Computed values

Compound; Space group; Case; Method; Misfit strain for the best simple lattice match to InP(001) [%]; in-plane strain for the best match to the InP(001) substrate without symmetry breaking [%]; Epitaxial strain on InP(001) (best simple symmetry-preserving lattice match) [%]; MCIA on InP(001) (mismatch ≤ 2%) [Å²]
YPt7Al4; I4/mmm, #139; substrate: InP(001); r²SCAN; 1.1; 1.1; 1.1; 17